DFT results

Within r2SCAN+rVV10, MoO2Cl2 on pristine rutile-type TiO2(110) (not dissociated, surface concentration 0.87E14 cm-2) (remark: at best metastable, as a reacted form is lower in r2SCAN+rVV10) is found to have a shortest adsorbate–surface Mo–O distance of 1.90 Å, a shortest adsorbate–surface O–Ti distance of 1.82 Å, a largest Mo-O bond length change upon adsorption of 0.222 Å and a largest Mo-Cl bond length change upon adsorption of 0.072 Å.
Within HISS + transition-state theory with r2SCAN prefactors, V_O in a-In-Ga-Zn-O (In:Ga:Zn = 1:1:4) (averaged over samples) (remark: a learned potential made the glass; not checked against measurements) is found to have a defect diffusivity at 100 °C in charge state +2, as log10(D in cm²/s) of -25.0, a defect diffusivity at 200 °C in charge state +2, as log10(D in cm²/s) of -19.9, a defect diffusivity at 300 °C in charge state +2, as log10(D in cm²/s) of -16.6 and a defect diffusivity at 400 °C in charge state +2, as log10(D in cm²/s) of -14.3.
Within r2SCAN meta-GGA, decohesion at a (111) layer of interstitial hydrogen atoms in Al (Fm-3m) (H on the relaxed fracture surface, cleaved across a 2.30 Å interplanar gap, 29.04 H atoms/nm² in the plane (2 per primitive planar cell), neutral supercell) is found to have a H QTAIM charge (lower of 2 unique values) of -0.01 e, a Bader charge on H (higher of 2 distinct values) of 0.00 e and a nearest-neighbour H-H distance of 0.742 Å.
Within ωB97M-V/SMD//B3LYP-D4 with no outer waters, the [B(C2H4NO2)(OH)2] species in an aqueous medium (tetrahedral, singlet, ligand bound by 1 amine N and 1 carboxyl O; ligand, in any protonation state: glycinate) is found to have an E(HOMO) of -10.621 eV, an energy of the lowest unoccupied molecular orbital (which may be diffuse) of 0.705 eV, an implicit solvation energy of -114.6 kJ/mol and an electric dipole moment of 9.89 D.
gaseous MeCp (name: methylcyclopentadienyl radical) was studied in r2SCAN-D4//ωB97X-D3(BJ) (remark: this method's mean absolute error is over its lab check's limit), where its electron affinity (adiabatic) equals 1.50 eV.
Within LC-ωPBE, Si dangling-bond defect backed by Ge, O and Si, one each, near the interface of HfO2/SiO2 on Si0.75Ge0.25(001) strained to Si (0.6 Å into the Si0.75Ge0.25 from interface 1, the upper (001) face of Si0.75Ge0.25 against SiO2, total charge 0, reaction: Si• + H2S → Si-SH + H) (remark: one path at one site in one model; the released atom ends up bonded, not free; an end point may not be fully relaxed; not checked against measurements) is found to have an IS energy referenced to the separated reactants, neutral dangling bond and gas-phase H2S of 0.95 eV.
LuAu4 (I4/m) (at the r2SCAN equilibrium geometry) was studied in HSE06 + Boltzmann transport with a constant relaxation time (remark: the same calculation in r2SCAN missed its lab check on Hall coefficients for a constant mean free path), where its ordinary RH (B ∥ a, B → 0, 295 K) equals 1.98 ×10⁻¹⁰ m³/C, its 295 K low-field ordinary Hall coefficient (B along c, electrons negative, holes positive) equals -1.18 ×10⁻¹⁰ m³/C and its direction-averaged initial slope dρ_H/dB of the ordinary Hall resistivity at 295 K (negative if electron-like) equals 0.925 ×10⁻¹⁰ m³/C.
One impact of a neutral 25 eV Ar atom on p(2×2)-reconstructed Si(100) (initially bare, buckled dimers) after an uptake of 10.2 Cl atoms nm⁻² (incident along the normal, aimed at a point 0.1 Å from the highest Si atom, on a line that passes 1.85 Å from Cl 1.0 Å above the top and 0.10 Å from Si at the top, slab at 0 K, at the moment of the greatest force on the projectile) was studied in r2SCAN+rVV10 on r2SCAN geometries (remark: not checked against measurements; one trajectory, not a mean), where its potential energy with respect to the substrate at rest and the projectile at infinite separation equals 15.19 eV.
Within B3LYP-D4/C-PCM with 12 explicit outer waters, aqueous [Cu(P2O7)(H2O)3]²⁻ (square pyramidal, doublet, ligand bound by 2 phosphoryl O; ligand, in any protonation state: pyrophosphate) is found to have an average Cu–O(phosphoryl) bond length of 1.954 Å, an average Cu–Ow bond distance of 2.151 Å, a nHB donated to outer-shell waters of 3 and a nHB accepted from outer-shell waters of 11.
Within HSE06 on r2SCAN+rVV10 geometries, monoclinic (P21/c) ZrO2 with Ca on 3.12% of the cation sites and compensating vacancies on 1.56% of the O sites (clamped to the polar phase's (001) plane at +3% biaxial strain, in its own lowest orientation, one quasi-random Zr31CaO63 cell) (remark: not checked against measurements) is found to have a computed VBM–CBM gap (counting any defect levels) of 5.2 eV.
Within r2SCAN+rVV10, a surface Ir atom (bonded to 9 Ir, and to N of the adsorbate; 1.1 Å below the adsorbate-free surface's top heavy atom) beside intact adsorbed NF3 on (2×2) phase of fcc-site O on Ir(111) at 1/4 ML coverage (θ = 0.98 nm⁻²) (remark: at best metastable, as a reacted form is lower) is found to have a minimum Ir–Ir bond length of 2.73 Å, a d_max(Ir–Ir) of 2.80 Å and a substrate–adsorbate bond distance d(Ir–N) of 2.07 Å.
gaseous SnF2(NH2) (name: amidodifluorotin) was studied in binary-encounter-Bethe (BEB) theory on Hartree-Fock orbitals with an ωB97M-V threshold (remark: not checked against measurements), where its electron-impact total ionization cross section (TICS) at 70 eV equals 7.14 Å², its electron-impact total ionization cross section (TICS) at 100 eV equals 7.31 Å², its electron-impact total ionization cross section (TICS) at 200 eV equals 6.26 Å², its electron-impact total ionization cross section (TICS) at 500 eV equals 3.92 Å² and its electron-impact total ionization cross section (TICS) at 1000 eV equals 2.44 Å².
Within r2SCAN meta-GGA, a freestanding [111]-oriented nanowire, 1.56 nm in diameter, of IrAl (Pm-3m) (74-atom Al37Ir37 repeat unit) is found to have an average bond length change upon relaxation from the ideal cut of -0.7 % and a maximum wire width measured from nucleus to nucleus of 14.4 Å.
La-substituted wurtzite GaN (8.33% cation-site substitution) ((0001) film, -3% epitaxial strain, one Ga44La4N48 SQS supercell) was studied in r2SCAN+rVV10, where its average Born effective charge of Ga perpendicular to the c axis equals 2.63 e, its mean Z*zz of Ga (z ∥ c) equals 2.80 e, its average Born effective charge of La perpendicular to the c axis equals 3.91 e, its mean Z*zz of La (z ∥ c) equals 4.15 e, its average Born effective charge of N perpendicular to the c axis equals -2.73 e and its mean Z*zz of N (z ∥ c) equals -2.92 e.
A Zn interstitial defect in zinc blende Si0.5Ge0.5 (ordered alloy, lowest-energy configuration for each charge state) was studied in HSE06 hybrid DFT (remark: not checked against measurements), where its ε(+2/+1) − E_VBM at ΔV/V = -1.5% (hydrostatic) equals 0.141 eV, its ε(+2/+1) − E_VBM at ΔV/V = +1.5% (hydrostatic) equals 0.140 eV, its ε(+2/+1) − E_VBM at -2% biaxial (001) strain equals 0.034 eV, its defect level E(+2/+1) − Ev, uniaxially stressed along [110] to -1% strain equals 0.068 eV and its defect level E(+2/+1) − Ev, uniaxially stressed along [110] to +1% strain equals 0.097 eV.
Within r2SCAN+rVV10, wurtzite GaN alloyed with Zn and Hf at 4.17% and 4.17% of the cation sites, respectively (cell and ions relaxed to zero stress, one Ga44Zn2Hf2N48 SQS cell, single ferroelectric domain) (remark: not checked against measurements) is found to have an elastic constant C11 of 346 GPa, an elastic constant C12 of 137 GPa, an elastic constant C13 of 105 GPa, an elastic constant C33 of 373 GPa and an elastic constant C44 of 91 GPa.